Relaxed structures from a DFT study of HfSi2 (Cmcm); C49 structure, axes c < a < b, in shear on (010) along [100]

They can include metastable forms, forms that only their symmetry keeps from distorting, and reference structures, such as a clean host or a free molecule. Many lattices were held, and may come from another functional.

The crystal (HfSi2), relaxed in r2SCAN with its shear strain held at 1.4% and its other strains free:
{"group": "P2_1/m", "cell": {"a": 3.656, "b": 3.641, "c": 7.501, "beta": 103.3}, "sites": [["Hf", "2e", 0.1064, 0.75, 0.2117], ["Si", "2e", 0.2508, 0.25, 0.5004], ["Si", "2e", 0.4455, 0.75, 0.894]]}

The crystal (HfSi2), relaxed in r2SCAN with its shear strain held at 3.5% and its other strains free:
{"group": "P2_1/m", "cell": {"a": 3.657, "b": 3.64, "c": 7.477, "beta": 102.15}, "sites": [["Hf", "2e", 0.107, 0.75, 0.2118], ["Si", "2e", 0.2524, 0.25, 0.5003], ["Si", "2e", 0.4436, 0.75, 0.8941]]}

The crystal (HfSi2), relaxed in r2SCAN with its shear strain held at 7% and its other strains free:
{"group": "P2_1/m", "cell": {"a": 3.661, "b": 3.635, "c": 7.463, "beta": 100.18}, "sites": [["Hf", "2e", 0.1085, 0.75, 0.2124], ["Si", "2e", 0.2545, 0.25, 0.5], ["Si", "2e", 0.44, 0.75, 0.8943]]}

The crystal (HfSi2), relaxed in r2SCAN with its shear strain held at 10.5% and its other strains free:
{"group": "P2_1/m", "cell": {"a": 3.666, "b": 3.627, "c": 7.486, "beta": 98.19}, "sites": [["Hf", "2e", 0.111, 0.75, 0.2135], ["Si", "2e", 0.2556, 0.25, 0.4994], ["Si", "2e", 0.4352, 0.75, 0.8949]]}

The crystal (HfSi2), relaxed in r2SCAN with its shear strain held at 14% and its other strains free:
{"group": "P2_1/m", "cell": {"a": 3.667, "b": 3.617, "c": 7.55, "beta": 96.17}, "sites": [["Hf", "2e", 0.1149, 0.75, 0.2152], ["Si", "2e", 0.2555, 0.25, 0.4984], ["Si", "2e", 0.4292, 0.75, 0.8959]]}

The crystal (HfSi2), relaxed in r2SCAN with its shear strain held at 17.5% and its other strains free:
{"group": "P2_1/m", "cell": {"a": 3.66, "b": 3.604, "c": 7.661, "beta": 94.14}, "sites": [["Hf", "2e", 0.12, 0.75, 0.2173], ["Si", "2e", 0.2539, 0.25, 0.4966], ["Si", "2e", 0.4225, 0.75, 0.8977]]}

The crystal (HfSi2), relaxed in r2SCAN with its shear strain held at 22.75% and its other strains free:
{"group": "P2_1/m", "cell": {"a": 3.657, "b": 3.572, "c": 7.876, "beta": 91.22}, "sites": [["Hf", "2e", 0.1283, 0.75, 0.2209], ["Si", "2e", 0.2497, 0.25, 0.4931], ["Si", "2e", 0.4105, 0.75, 0.9019]]}

The crystal (HfSi2), relaxed in r2SCAN with its shear strain held at 21% and its other strains free:
{"group": "P2_1/m", "cell": {"a": 3.653, "b": 3.587, "c": 7.804, "beta": 92.16}, "sites": [["Hf", "2e", 0.1251, 0.75, 0.2196], ["Si", "2e", 0.2509, 0.25, 0.4942], ["Si", "2e", 0.415, 0.75, 0.9003]]}

The crystal (HfSi2), relaxed in PBEsol with its shear strain held at 1.4% and its other strains free:
{"group": "P2_1/m", "cell": {"a": 3.654, "b": 3.639, "c": 7.392, "beta": 103.51}, "sites": [["Hf", "2e", 0.1051, 0.75, 0.2096], ["Si", "2e", 0.251, 0.25, 0.5003], ["Si", "2e", 0.4435, 0.75, 0.8899]]}

The crystal (HfSi2), relaxed in PBEsol with its shear strain held at 3.5% and its other strains free:
{"group": "P2_1/m", "cell": {"a": 3.656, "b": 3.637, "c": 7.366, "beta": 102.36}, "sites": [["Hf", "2e", 0.1054, 0.75, 0.2097], ["Si", "2e", 0.2527, 0.25, 0.5002], ["Si", "2e", 0.4418, 0.75, 0.8899]]}

The crystal (HfSi2), relaxed in PBEsol with its shear strain held at 7% and its other strains free:
{"group": "P2_1/m", "cell": {"a": 3.66, "b": 3.632, "c": 7.346, "beta": 100.41}, "sites": [["Hf", "2e", 0.106, 0.75, 0.2101], ["Si", "2e", 0.2552, 0.25, 0.4998], ["Si", "2e", 0.4385, 0.75, 0.89]]}

The crystal (HfSi2), relaxed in PBEsol with its shear strain held at 10.5% and its other strains free:
{"group": "P2_1/m", "cell": {"a": 3.669, "b": 3.623, "c": 7.356, "beta": 98.44}, "sites": [["Hf", "2e", 0.1069, 0.75, 0.2109], ["Si", "2e", 0.2566, 0.25, 0.4992], ["Si", "2e", 0.4345, 0.75, 0.8901]]}

The crystal (HfSi2), relaxed in PBEsol with its shear strain held at 14% and its other strains free:
{"group": "P2_1/m", "cell": {"a": 3.676, "b": 3.613, "c": 7.396, "beta": 96.46}, "sites": [["Hf", "2e", 0.1078, 0.75, 0.2117], ["Si", "2e", 0.257, 0.25, 0.4981], ["Si", "2e", 0.4299, 0.75, 0.8905]]}

The crystal (HfSi2), relaxed in PBEsol with its shear strain held at 17.5% and its other strains free:
{"group": "P2_1/m", "cell": {"a": 3.673, "b": 3.602, "c": 7.474, "beta": 94.44}, "sites": [["Hf", "2e", 0.1082, 0.75, 0.2125], ["Si", "2e", 0.2556, 0.25, 0.4958], ["Si", "2e", 0.4259, 0.75, 0.8915]]}

The crystal (HfSi2), relaxed in PBEsol with its shear strain held at 21% and its other strains free:
{"group": "P2_1/m", "cell": {"a": 3.652, "b": 3.591, "c": 7.616, "beta": 92.38}, "sites": [["Hf", "2e", 0.107, 0.75, 0.2137], ["Si", "2e", 0.2514, 0.25, 0.4918], ["Si", "2e", 0.4228, 0.75, 0.8939]]}

The crystal (HfSi2), relaxed in PBEsol with its shear strain held at 24.5% and its other strains free:
{"group": "P2_1/m", "cell": {"a": 3.71, "b": 3.585, "c": 7.548, "beta": 90.72}, "sites": [["Hf", "2e", 0.0322, 0.75, 0.1974], ["Si", "2e", 0.2224, 0.25, 0.4715], ["Si", "2e", 0.4762, 0.75, 0.8918]]}

The crystal (HfSi2), relaxed in PBEsol with its shear strain held at 22.75% and its other strains free:
{"group": "P2_1/m", "cell": {"a": 3.679, "b": 3.584, "c": 7.588, "beta": 91.55}, "sites": [["Hf", "2e", 0.0658, 0.75, 0.2047], ["Si", "2e", 0.2373, 0.25, 0.4819], ["Si", "2e", 0.4514, 0.75, 0.8933]]}

The crystal (HfSi2), relaxed in PBEsol with its shear strain held at 21.88% and its other strains free:
{"group": "P2_1/m", "cell": {"a": 3.673, "b": 3.585, "c": 7.587, "beta": 91.99}, "sites": [["Hf", "2e", 0.0824, 0.75, 0.2081], ["Si", "2e", 0.2437, 0.25, 0.4866], ["Si", "2e", 0.4394, 0.75, 0.8934]]}

The crystal (HfSi2), relaxed in PBEsol with its shear strain held at 21.44% and its other strains free:
{"group": "P2_1/m", "cell": {"a": 3.648, "b": 3.589, "c": 7.641, "beta": 92.12}, "sites": [["Hf", "2e", 0.1055, 0.75, 0.2137], ["Si", "2e", 0.2504, 0.25, 0.4909], ["Si", "2e", 0.423, 0.75, 0.8945]]}

The crystal (HfSi2), relaxed in PBEsol with its shear strain held at 20.18% and its other strains free:
{"group": "P2_1/m", "cell": {"a": 3.655, "b": 3.593, "c": 7.586, "beta": 92.85}, "sites": [["Hf", "2e", 0.1075, 0.75, 0.2136], ["Si", "2e", 0.2524, 0.25, 0.4927], ["Si", "2e", 0.4233, 0.75, 0.8935]]}

The crystal (HfSi2), relaxed in PBEsol with its shear strain held at 21% and its other strains free:
{"group": "P2_1/m", "cell": {"a": 3.667, "b": 3.589, "c": 7.582, "beta": 92.45}, "sites": [["Hf", "2e", 0.0942, 0.75, 0.2105], ["Si", "2e", 0.2476, 0.25, 0.4897], ["Si", "2e", 0.4317, 0.75, 0.8932]]}

The crystal (HfSi2), relaxed in PBEsol with its shear strain held at 20.18% and its other strains free:
{"group": "P2_1/m", "cell": {"a": 3.665, "b": 3.592, "c": 7.565, "beta": 92.9}, "sites": [["Hf", "2e", 0.101, 0.75, 0.2118], ["Si", "2e", 0.2504, 0.25, 0.4918], ["Si", "2e", 0.4278, 0.75, 0.893]]}

The crystal (HfSi2), relaxed in PBEsol with its shear strain held at 21.44% and its other strains free:
{"group": "P2_1/m", "cell": {"a": 3.669, "b": 3.587, "c": 7.59, "beta": 92.22}, "sites": [["Hf", "2e", 0.0894, 0.75, 0.2095], ["Si", "2e", 0.2454, 0.25, 0.4883], ["Si", "2e", 0.4346, 0.75, 0.8933]]}

The crystal (HfSi2), relaxed in PBEsol with its shear strain held at 19.42% and its other strains free:
{"group": "P2_1/m", "cell": {"a": 3.665, "b": 3.595, "c": 7.545, "beta": 93.32}, "sites": [["Hf", "2e", 0.1051, 0.75, 0.2125], ["Si", "2e", 0.2524, 0.25, 0.4933], ["Si", "2e", 0.4259, 0.75, 0.8927]]}

The crystal (HfSi2), relaxed in RPBE with its shear strain held at 1.4% and its other strains free:
{"group": "P2_1/m", "cell": {"a": 3.704, "b": 3.676, "c": 7.566, "beta": 103.37}, "sites": [["Hf", "2e", 0.1063, 0.75, 0.2117], ["Si", "2e", 0.2512, 0.25, 0.5006], ["Si", "2e", 0.4446, 0.75, 0.8923]]}

The crystal (HfSi2), relaxed in RPBE with its shear strain held at 3.5% and its other strains free:
{"group": "P2_1/m", "cell": {"a": 3.706, "b": 3.674, "c": 7.54, "beta": 102.22}, "sites": [["Hf", "2e", 0.107, 0.75, 0.2118], ["Si", "2e", 0.2529, 0.25, 0.5005], ["Si", "2e", 0.4425, 0.75, 0.8923]]}

The crystal (HfSi2), relaxed in RPBE with its shear strain held at 7% and its other strains free:
{"group": "P2_1/m", "cell": {"a": 3.711, "b": 3.669, "c": 7.524, "beta": 100.26}, "sites": [["Hf", "2e", 0.1084, 0.75, 0.2123], ["Si", "2e", 0.2551, 0.25, 0.5002], ["Si", "2e", 0.4385, 0.75, 0.8925]]}

The crystal (HfSi2), relaxed in RPBE with its shear strain held at 10.5% and its other strains free:
{"group": "P2_1/m", "cell": {"a": 3.718, "b": 3.66, "c": 7.54, "beta": 98.28}, "sites": [["Hf", "2e", 0.1102, 0.75, 0.2132], ["Si", "2e", 0.2566, 0.25, 0.4997], ["Si", "2e", 0.4338, 0.75, 0.893]]}

The crystal (HfSi2), relaxed in RPBE with its shear strain held at 14% and its other strains free:
{"group": "P2_1/m", "cell": {"a": 3.722, "b": 3.65, "c": 7.59, "beta": 96.28}, "sites": [["Hf", "2e", 0.1126, 0.75, 0.2143], ["Si", "2e", 0.2567, 0.25, 0.4985], ["Si", "2e", 0.4288, 0.75, 0.8937]]}

The crystal (HfSi2), relaxed in RPBE with its shear strain held at 17.5% and its other strains free:
{"group": "P2_1/m", "cell": {"a": 3.715, "b": 3.638, "c": 7.69, "beta": 94.25}, "sites": [["Hf", "2e", 0.3846, 0.25, 0.7842], ["Si", "2e", 0.0768, 0.25, 0.1047], ["Si", "2e", 0.245, 0.75, 0.5035]]}

The crystal (HfSi2), relaxed in RPBE with its shear strain held at 22.75% and its other strains free:
{"group": "P2_1/m", "cell": {"a": 3.695, "b": 3.612, "c": 7.919, "beta": 91.25}, "sites": [["Hf", "2e", 0.1213, 0.75, 0.2191], ["Si", "2e", 0.2505, 0.25, 0.4921], ["Si", "2e", 0.4129, 0.75, 0.8995]]}

The crystal (HfSi2), relaxed in RPBE with its shear strain held at 21% and its other strains free:
{"group": "P2_1/m", "cell": {"a": 3.7, "b": 3.622, "c": 7.841, "beta": 92.23}, "sites": [["Hf", "2e", 0.1197, 0.75, 0.218], ["Si", "2e", 0.2519, 0.25, 0.4937], ["Si", "2e", 0.4161, 0.75, 0.8981]]}

The crystal (HfSi2), relaxed in RPBE with its shear strain held at 23.63% and its other strains free:
{"group": "P2_1/m", "cell": {"a": 3.695, "b": 3.604, "c": 7.96, "beta": 90.78}, "sites": [["Hf", "2e", 0.3775, 0.25, 0.7803], ["Si", "2e", 0.0892, 0.25, 0.0995], ["Si", "2e", 0.2503, 0.75, 0.5086]]}

The crystal (HfSi2), relaxed in RPBE with its shear strain held at 22.75% and its other strains free:
{"group": "P2_1/m", "cell": {"a": 3.72, "b": 3.585, "c": 7.962, "beta": 91.34}, "sites": [["Hf", "2e", 0.1418, 0.75, 0.224], ["Si", "2e", 0.2565, 0.25, 0.4962], ["Si", "2e", 0.3997, 0.75, 0.9023]]}

The crystal (HfSi2), relaxed in RPBE with its shear strain held at 20.18% and its other strains free:
{"group": "P2_1/m", "cell": {"a": 3.704, "b": 3.626, "c": 7.802, "beta": 92.69}, "sites": [["Hf", "2e", 0.3813, 0.25, 0.7825], ["Si", "2e", 0.0822, 0.25, 0.1026], ["Si", "2e", 0.2472, 0.75, 0.5056]]}
